First-principles data

With ωB97M-V//r2SCAN+rVV10, we obtain for the reaction O-H* + Hf(NMe2)4 → O-Hf(NMe2)3* + HNMe2 (Hf(NMe2)4 = tetrakis(dimethylamido)hafnium) at a full inhibitor layer of butanoic acid (bound by nPrCOOH + OH* → C4H7O2* + H2O; 5.0 per nm²), less one molecule per cell, on amorphous HfO2 with 6.7 OH per nm² (1.19 nm² cell) (remark: not checked against measurements; a surface atom is drawn up, over an unknown barrier; one patch of a glass that a learned potential made) a reaction energy from the separated reactants to the adsorbed products of -1.03 eV and an E(separated products) − E(separated reactants) of -0.36 eV.
With HSE06-D3(BJ)//r2SCAN+rVV10, we obtain for the reaction O-H* + Cu(dmap)2 → O-Cu(dmap)* + Hdmap (Cu(dmap)2 = bis(1-dimethylamino-2-propoxo)copper) on amorphous SiO2 with 4.1 OH per nm² (1.45 nm² cell) (remark: not checked against measurements; one patch of a glass that a learned potential made; the slab has a lower form) a reaction energy from the separated reactants to the adsorbed products of -1.89 eV, an E(separated products) − E(separated reactants) of -0.87 eV and an E_des of the gaseous product of 1.02 eV.
Calculations on the reaction Mn(iPr-amd)2 → Mn(iPr-amd)* + iPr-amd* (Mn(iPr-amd)2 = bis(N,N'-diisopropylacetamidinato)manganese) on bare Cu(111) surface (1.48 nm² cell) with optB88-vdW//r2SCAN+rVV10 (remark: not checked against measurements) yield a reaction energy from the separated reactants to the adsorbed products of -2.26 eV.
Calculations on the reaction C4H10N* + H2 → BuNH2 + H* at a full inhibitor layer of butylamine (bound by BuNH2 → C4H10N* + ½ H2; 6.1 per nm²) on bare W(110) surface (1.48 nm² cell) with RPBE//r2SCAN+rVV10 (remark: r2SCAN+rVV10 missed its lab check on layers' densities and losses) yield a reaction energy from the separated reactants to the adsorbed products of 0.36 eV, an E(separated products) − E(separated reactants) of -1.68 eV and an E_des of the gaseous product of -2.03 eV.
Calculations on the reaction [C4H9S]* + InCp → C5H5* + [C4H9S]In (InCp = (cyclopentadienyl)indium) at a full inhibitor layer of butanethiol (bound by BuSH → C4H9S* + ½ H2; 5.9 per nm²), less one molecule per cell, on bare Mo(110) surface (1.54 nm² cell) with r2SCAN+rVV10 (remark: not checked against measurements) yield an E(separated products) − E(separated reactants) of 2.17 eV.
With optB88-vdW//r2SCAN+rVV10, we obtain for the reaction Ru(tmm)(CO)3 → Ru(tmm)(CO)2* + CO* (Ru(tmm)(CO)3 = tricarbonyl(trimethylenemethane)ruthenium) at a full inhibitor layer of 1,3-dimethylimidazol-2-ylidene (bound by IMe → C5H7N2* + ½ H2; 3.4 per nm²) on bare TiN(100) (1.78 nm² cell) (remark: not checked against measurements; a product has no bond to the surface, and might desorb; its electronic state is in doubt) a reaction energy from the separated reactants to the adsorbed products of -0.34 eV.
Calculations on the reaction Rh(acac)3 → C15H20O6Rh* + H* (by C-H scission; Rh(acac)3 = tris(acetylacetonato)rhodium) on bare Ru(0001) surface (1.57 nm² cell) with RPBE//r2SCAN+rVV10 (remark: not checked against measurements) yield an E(adsorbed products) − E(separated reactants), with the surface annealed of 0.81 eV.